{"compound": "Au5Cu6Zn", "space_group": "Immm", "system": "(001) surface, 5.9 Å film", "method": "AM05", "remark": "doubtful", "WF [eV]": 4.68}
{"compound": "Ba2NiO4", "space_group": "I4/mmm", "system": "(001) surface, 12.9 Å film", "method": "GGA-PBEsol", "WF [eV]": 3.09}
{"compound": "WTa₁₀", "space_group": "C2/m, #12", "system": "(100) surface plane, 5.8 Å film", "method": "GGA-PBEsol", "WF [eV]": 3.74}
{"compound": "AgRh₂Zr₂", "space_group": "P4/mbm, #127", "system": "(100) surface plane, 11.2 Å film", "method": "HSE", "WF [eV]": 3.79}
{"compound": "Ni₂V₄P₃", "space_group": "Amm2, #38", "system": "(010) surface plane, 15.7 Å film", "method": "r²SCAN", "WF [eV]": 4.12}
{"compound": "Zn₂Y₂Ca", "space_group": "P4/mbm, #127", "system": "(100) surface plane, 12.3 Å film", "method": "DFT-LDA", "WF [eV]": 3.51}
{"compound": "InZnY₂", "space_group": "P4/mmm, #123", "system": "(110) surface plane, 5.1 Å film", "method": "HSE", "WF [eV]": 3.53}
{"compound": "TiAl3", "system": "(111) film, about 11 Å thick, with Ir for the outermost Al", "method": "GGA-PBEsol", "WF [eV]": 4.45}